Computed values

PET-MAD-S 1.6 (machine-learned potential) predicts that Cu4Br3Cl [Pm-3m] (remark: without LO-TO splitting) has an ω_max(Γ) of 163 cm^-1.

PBEsol predicts that LiPF6 [R-3] (remark: without LO-TO splitting) has an ω_max(Γ) of 799 cm^-1.